Simulation summary

At the scalar-relativistic Hartree-Fock level, a neutral C atom interacting with a neutral Ir atom in vacuum (lowest potential curve found, separated-atom asymptote set to zero) (remark: not checked against measurements; lacks spin-orbit coupling, which matters here) shows an energy relative to the separated atoms at R = 1.4 Å of 0.045 eV.

According to scalar-relativistic ωB97M-V, a neutral I atom interacting with a neutral Os atom in vacuum (lowest potential curve found, separated-atom asymptote set to zero) (remark: not checked against measurements; lacks spin-orbit coupling, which matters here) has an energy relative to the separated atoms at R = 1.2 Å of 135.6 eV, an energy relative to the separated atoms at R = 1.3 Å of 88.78 eV, an energy relative to the separated atoms at R = 1.4 Å of 57.45 eV, an energy relative to the separated atoms at R = 1.5 Å of 36.74 eV, an energy relative to the separated atoms at R = 1.6 Å of 23.08 eV and an energy relative to the separated atoms at R = 1.8 Å of 7.674 eV.

According to scalar-relativistic PBE0, a neutral Be atom interacting with a neutral Te atom in vacuum (lowest potential curve found, separated-atom asymptote set to zero) (remark: not checked against measurements) has an energy relative to the separated atoms at R = 1.5 Å of 3.722 eV, an energy relative to the separated atoms at R = 1.6 Å of 1.199 eV, an energy relative to the separated atoms at R = 1.8 Å of -1.482 eV and an energy relative to the separated atoms at R = 2 Å of -2.298 eV.

According to scalar-relativistic MP2, a neutral Sc atom interacting with a neutral Sr atom in vacuum (lowest potential curve found, separated-atom asymptote set to zero) (remark: not checked against measurements) has an energy relative to the separated atoms at R = 0.4 Å of 2706.2 eV, an energy relative to the separated atoms at R = 0.45 Å of 1915.4 eV, an energy relative to the separated atoms at R = 0.5 Å of 1402.3 eV, an energy relative to the separated atoms at R = 0.6 Å of 817.4 eV, an energy relative to the separated atoms at R = 0.7 Å of 507.8 eV and an energy relative to the separated atoms at R = 0.8 Å of 323.2 eV.

At the scalar-relativistic LDA level, a neutral He atom interacting with a neutral Cu atom in vacuum (lowest potential curve found, separated-atom asymptote set to zero) (remark: not checked against measurements) shows an energy relative to the separated atoms at R = 1.2 Å of 2.525 eV, an energy relative to the separated atoms at R = 1.3 Å of 1.451 eV, an energy relative to the separated atoms at R = 1.4 Å of 0.856 eV, an energy relative to the separated atoms at R = 1.5 Å of 0.528 eV, an energy relative to the separated atoms at R = 1.6 Å of 0.345 eV and an energy relative to the separated atoms at R = 1.8 Å of 0.174 eV.

At the scalar-relativistic ωB97M-V level, a neutral Al atom interacting with a neutral As atom in vacuum (lowest potential curve found, separated-atom asymptote set to zero) (remark: not checked against measurements) shows an energy relative to the separated atoms at R = 1.1 Å of 45.70 eV, an energy relative to the separated atoms at R = 1.2 Å of 30.64 eV, an energy relative to the separated atoms at R = 1.3 Å of 20.34 eV, an energy relative to the separated atoms at R = 1.4 Å of 13.11 eV, an energy relative to the separated atoms at R = 1.5 Å of 8.018 eV and an energy relative to the separated atoms at R = 1.6 Å of 4.484 eV.

At the scalar-relativistic ωB97M-V level, an isolated pair of neutral Al and Ru atoms (lowest electronic state found, relative to the separate atoms) (remark: not checked against measurements) shows an energy relative to the separated atoms at R = 0.5 Å of 1092.6 eV, an energy relative to the separated atoms at R = 0.6 Å of 618.5 eV, an energy relative to the separated atoms at R = 0.7 Å of 376.4 eV, an energy relative to the separated atoms at R = 0.8 Å of 237.0 eV, an energy relative to the separated atoms at R = 0.9 Å of 150.8 eV and an energy relative to the separated atoms at R = 1 Å of 94.83 eV.

At the scalar-relativistic LDA level, an isolated pair of neutral Cu and I atoms (lowest electronic state found, relative to the separate atoms) (remark: not checked against measurements) shows an energy relative to the separated atoms at R = 2.2 Å of -3.670 eV.

According to scalar-relativistic Hartree-Fock, a neutral Ar atom interacting with a neutral I atom in vacuum (lowest potential curve found, separated-atom asymptote set to zero) (remark: not checked against measurements) has an energy relative to the separated atoms at R = 1.2 Å of 90.20 eV, an energy relative to the separated atoms at R = 1.3 Å of 62.64 eV, an energy relative to the separated atoms at R = 1.4 Å of 43.77 eV, an energy relative to the separated atoms at R = 1.5 Å of 31.04 eV, an energy relative to the separated atoms at R = 1.6 Å of 22.48 eV and an energy relative to the separated atoms at R = 1.8 Å of 12.28 eV.

According to scalar-relativistic Hartree-Fock, a neutral I atom interacting with a neutral Pt atom in vacuum (lowest potential curve found, separated-atom asymptote set to zero) (remark: not checked against measurements) has an energy relative to the separated atoms at R = 0.4 Å of 8813.3 eV, an energy relative to the separated atoms at R = 0.45 Å of 6147.0 eV, an energy relative to the separated atoms at R = 0.5 Å of 4444.9 eV, an energy relative to the separated atoms at R = 0.6 Å of 2493.2 eV, an energy relative to the separated atoms at R = 0.7 Å of 1447.0 eV and an energy relative to the separated atoms at R = 0.8 Å of 865.0 eV.

At the scalar-relativistic r2SCAN level, an isolated pair of neutral Mg and Co atoms (lowest electronic state found, relative to the separate atoms) (remark: not checked against measurements) shows an energy relative to the separated atoms at R = 0.45 Å of 875.6 eV, an energy relative to the separated atoms at R = 0.5 Å of 641.8 eV, an energy relative to the separated atoms at R = 0.6 Å of 369.1 eV and an energy relative to the separated atoms at R = 0.7 Å of 226.6 eV.

At the scalar-relativistic LDA level, a neutral N atom interacting with a neutral Mo atom in vacuum (lowest potential curve found, separated-atom asymptote set to zero) (remark: not checked against measurements) shows an energy relative to the separated atoms at R = 0.45 Å of 817.9 eV, an energy relative to the separated atoms at R = 0.5 Å of 606.3 eV, an energy relative to the separated atoms at R = 0.6 Å of 344.5 eV, an energy relative to the separated atoms at R = 0.7 Å of 195.4 eV, an energy relative to the separated atoms at R = 0.8 Å of 107.6 eV and an energy relative to the separated atoms at R = 0.9 Å of 57.66 eV.

According to scalar-relativistic ωB97M-V, a neutral P atom interacting with a neutral Ar atom in vacuum (lowest potential curve found, separated-atom asymptote set to zero) (remark: not checked against measurements) has an energy relative to the separated atoms at R = 1 Å of 82.80 eV, an energy relative to the separated atoms at R = 1.1 Å of 54.04 eV, an energy relative to the separated atoms at R = 1.2 Å of 35.16 eV, an energy relative to the separated atoms at R = 1.3 Å of 23.02 eV, an energy relative to the separated atoms at R = 1.4 Å of 15.27 eV and an energy relative to the separated atoms at R = 1.5 Å of 10.32 eV.

At the scalar-relativistic ωB97M-V level, a neutral Mn atom interacting with a neutral I atom in vacuum (lowest potential curve found, separated-atom asymptote set to zero) (remark: not checked against measurements) shows an energy relative to the separated atoms at R = 2.2 Å of -1.359 eV.

At the scalar-relativistic ωB97M-V level, a neutral Co atom interacting with a neutral Pd atom in vacuum (lowest potential curve found, separated-atom asymptote set to zero) (remark: not checked against measurements) shows an energy relative to the separated atoms at R = 0.7 Å of 561.1 eV, an energy relative to the separated atoms at R = 0.8 Å of 323.4 eV, an energy relative to the separated atoms at R = 0.9 Å of 194.9 eV, an energy relative to the separated atoms at R = 1 Å of 120.5 eV, an energy relative to the separated atoms at R = 1.1 Å of 75.37 eV and an energy relative to the separated atoms at R = 1.2 Å of 47.11 eV.

According to scalar-relativistic LDA, a neutral In atom interacting with a neutral Lu atom in vacuum (lowest potential curve found, separated-atom asymptote set to zero) (remark: not checked against measurements) has an energy relative to the separated atoms at R = 0.4 Å of 7768.0 eV, an energy relative to the separated atoms at R = 0.45 Å of 5353.5 eV, an energy relative to the separated atoms at R = 0.5 Å of 3770.8 eV, an energy relative to the separated atoms at R = 0.6 Å of 2024.0 eV, an energy relative to the separated atoms at R = 0.7 Å of 1153.5 eV and an energy relative to the separated atoms at R = 0.8 Å of 673.6 eV.